First-principles data

Compound & Symmetry & System & Method & Largest long-lived d-shell local moment in the paramagnetic state [μB] & Largest instantaneous d-shell magnetic moment [μB] \\
\hline
AuCuGa$_2$O$_4$ & P-6m2, hexagonal & nickel substitutional on copper (Ni$_{\mathrm{Cu}}$), on 1 of 4 sublattice sites & PBEsol+DMFT & 1.004 & 1.130 \\